DFT results

| crystal | symmetry | method | remark | magnetic moment per atom [μB per atom] |
|---|---|---|---|---|
| La2CuSi2 | C2/m, No. 12 | r2SCAN | the magnetic order is undecided | 0.12 |